Computed values

Crystal	Symmetry	Case	Theory	Remark	Result
Sr2ScTaO6	P4/mmm	+0.5% uniaxial strain along [001]	r2SCAN	-	a 4.041 Å; c-axis length 8.215 Å; density 6.152 g/cm³; mean distance to the closest neighbouring atom 2.137 Å; shortest Ta–neighbor distance in the first coordination shell 1.947 Å; first-shell Ta bond distance (max.) 2.021 Å
Ba3Zn2Sn4	C2/m	-	SevenNet-l3i5 (machine-learned potential)	-	compression modulus 27 GPa
Au2AlInO4	R-3m	-	rev-vdW-DF2	-	N(E) within ~0.2 eV of E_F 0.091 states/eV per atom
C3S8	P-1	-	HSE06+D3(BJ)	-	theoretical direct gap E_g,dir 2.588 eV
AuSi2	I4/mmm, tetragonal	-	TM	doubtful: it includes the strain energy of another functional's geometry	energy relative to the Pbca phase 328.5 meV per atom
CuSbSn	R-3m, rhombohedral	-	PBEsol	-	reflectivity R(λ = 589 nm) 85.27 %; real refractive index (589 nm) 1.068; Im(ñ) at 589 nm 4.973; real refractive index (193 nm) 0.690; Im(ñ) at 193 nm 2.193
MgPb3Se2Te2	R3m, rhombohedral	-	r2SCAN	-	atomic volume 30 Å^3/atom
SrCuSb2	P4/nmm, tetragonal	in the CaCuSb2 lattice	PBEsol	-	N(E) within ~0.2 eV of E_F 0.416 states/eV per atom